First-principles data

Within BLYP, La₂Se₂HF [P6̄m2] (remark: without LO-TO splitting) is found to have a highest zone-center phonon of 827 cm⁻¹.

Within PET-OMAD-S (machine-learned potential), Mg₂Pb₂SnSe₅ [I4/mmm] is found to have a formation energy of -0.74 eV per atom.

Within DFT-PBEsol, Ti₅Mo₃ [P4/mmm] (remark: doubtful: it relaxed to a cell whose proportions differ from the given one's by over 8%) is found to have a volume of 15.8 Å³ per atom.

Within MACE-MPA-0 (machine-learned potential), Rh₃PtCu₄ [P2/m] is found to have a bulk modulus of 185 GPa.